PBEsol predicts that In2Sc3N5 (I4/mmm) (-3% biaxial strain parallel to (001), zero out-of-plane strain) has a mean nearest-neighbor separation of 2.197 Å, a minimum distance from Sc to its nearest neighbors of 2.181 Å and a largest Sc–ligand distance in the first coordination shell of 2.291 Å. r²SCAN gives YScGaN3 (P3m1) (on the lattice of YScInN3) a mean nearest-neighbor separation of 2.318 Å and a mean Ga-site bond distance (CN = 6) of 2.283 Å. PBEsol predicts that TiHfSr2O6 (P4/mmm) (+2% [100] uniaxial strain, lateral dimensions fixed) has a mean nearest-neighbor separation of 2.148 Å, a minimum distance from Ti to its nearest neighbors of 1.962 Å and a largest Ti–ligand distance in the first coordination shell of 2.009 Å. PBEsol predicts that a sheet of InGaSe2 (+3% biaxial strain in its plane) has a mean nearest-neighbor separation of 2.535 Å, a vertical distance between the top and bottom atoms of 5.156 Å, a minimum distance from Ga to its nearest neighbors of 2.476 Å and a largest Ga–ligand distance in the first coordination shell of 2.522 Å. PBE predicts that Hg3AsBi (Cmme) (on the lattice of Cd3AsBi) has a mean nearest-neighbor separation of 2.817 Å and a mean Hg-site bond distance (CN = 2) of 2.770 Å. LDA predicts that Si2GeSn (P3m1) (+3% [11-20] uniaxial strain, lateral dimensions fixed) has a mean nearest-neighbor separation of 2.440 Å, a minimum distance from Ge to its nearest neighbors of 2.382 Å and a largest Ge–ligand distance in the first coordination shell of 2.647 Å. PBE gives V2O5 (Pmm2) (with the lattice vectors of Ta2O5) a mean nearest-neighbor separation of 1.828 Å and an average first-shell bond length around the V site of 2.042 Å. PBEsol predicts that Al2In2S5O (C2) (+2% [100] uniaxial strain, lateral dimensions fixed) has a mean nearest-neighbor separation of 2.262 Å, a minimum distance from Al to its nearest neighbors of 2.042 Å and a largest Al–ligand distance in the first coordination shell of 2.042 Å. PBE gives Al2Sc3YN6 (Cm) (-1.5% [001] uniaxial strain, lateral dimensions fixed) a mean nearest-neighbor separation of 2.060 Å, a minimum distance from Sc to its nearest neighbors of 2.042 Å and a largest Sc–ligand distance in the first coordination shell of 2.377 Å. PBE gives YRh3B (Pm-3m) (on the lattice of LaRh3B) a mean nearest-neighbor separation of 2.317 Å and a mean Y-site bond distance (CN = 12) of 3.026 Å. r²SCAN predicts that Ta2W2CN3 (Imm2) (+2.4% uniaxial strain along [100], other dimensions held) has a mean nearest-neighbor separation of 2.201 Å, a minimum distance from C to its nearest neighbors of 2.187 Å and a largest C–ligand distance in the first coordination shell of 2.242 Å. PBEsol gives ZnCoSiO4 (Imma) (+2% biaxial strain parallel to (100), zero out-of-plane strain) a mean nearest-neighbor separation of 1.868 Å, a minimum distance from Co to its nearest neighbors of 1.951 Å and a largest Co–ligand distance in the first coordination shell of 2.067 Å. PBEsol gives an atomically thin sheet of PtPI (isotropic in-plane strain of +2%) a mean nearest-neighbor separation of 2.548 Å, a vertical distance between the top and bottom atoms of 2.949 Å, a minimum distance from I to its nearest neighbors of 2.788 Å and a largest I–ligand distance in the first coordination shell of 2.788 Å. PBEsol predicts that BiNiSc (F-43m) (with the lattice vectors of ScNiSb) has a mean nearest-neighbor separation of 2.614 Å and a mean Bi-site bond distance (CN = 4) of 2.614 Å. PBE gives rhombohedral Al4C3 (+2% [0001] uniaxial strain, lateral dimensions fixed) a mean nearest-neighbor separation of 1.994 Å, a minimum distance from C to its nearest neighbors of 1.957 Å and a largest C–ligand distance in the first coordination shell of 2.237 Å. PBEsol gives TiO2 (Pnma) (+0.75% shear strain between [100] and [010]) a mean nearest-neighbor separation of 1.824 Å, a minimum distance from Ti to its nearest neighbors of 1.770 Å and a largest Ti–ligand distance in the first coordination shell of 1.980 Å. PBEsol gives HfZrSi2O8 (I-4) (on the lattice of HfZrTi2O8) a mean nearest-neighbor separation of 1.785 Å and a mean Si-site bond distance (CN = 4) of 1.697 Å. PBEsol predicts that Al6P3As2Sb (C2) (strained +3.6% in shear between [010] and [001]) has a mean nearest-neighbor separation of 2.414 Å, a minimum distance from P to its nearest neighbors of 2.372 Å and a largest P–ligand distance in the first coordination shell of 2.430 Å. PBEsol predicts that Ir4TiNb (F-43m) (with the lattice vectors of ZrTiIr4) has a mean nearest-neighbor separation of 2.718 Å and a mean Nb-site bond distance (CN = 16) of 3.052 Å. PBEsol gives alpha-Sn (+1.6% [001] uniaxial strain, lateral dimensions fixed) a mean nearest-neighbor separation of 2.839 Å, a minimum distance from Sn to its nearest neighbors of 2.839 Å and a largest Sn–ligand distance in the first coordination shell of 2.839 Å. PBE predicts that an atomically thin sheet of MoSeTe (uniaxially strained in-plane by +1.5%, normal to a shortest lattice vector) has a mean nearest-neighbor separation of 2.615 Å, a vertical distance between the top and bottom atoms of 3.468 Å, a minimum distance from Mo to its nearest neighbors of 2.560 Å, a largest Mo–ligand distance in the first coordination shell of 2.735 Å and a transverse in-plane strain ε_trans of -0.316 %. PBE predicts that Y2ScInN4 (R3m) (-3.6% biaxial strain in the (0001) plane, other dimensions held) has a mean nearest-neighbor separation of 2.304 Å, a minimum distance from Y to its nearest neighbors of 2.340 Å and a largest Y–ligand distance in the first coordination shell of 2.378 Å. PBEsol gives SnMgO2 (P3m1) (with the lattice vectors of MgZnO2) a mean nearest-neighbor separation of 1.951 Å and a mean Sn-site bond distance (CN = 4) of 2.119 Å. PBEsol gives a sheet of Sb2Se3 a mean nearest-neighbor separation of 2.819 Å, a vertical distance between the top and bottom atoms of 6.844 Å, a cell length a of 3.997 Å and an average first-shell bond length around the Se site of 2.876 Å.